Simulation summary

Formula & Space group & Case & Theory & Compression modulus [GPa] & measured \\
\hline
Co9NbTaTi & P4mm & - & MACE-MPA-0 (machine-learned potential) & 216 & - \\
dhcp Al & P63/mmc & started as P63/mmc & PBEsol & 82 & Al (Fm-3m): bulk modulus 75 GPa (pure, soft) \\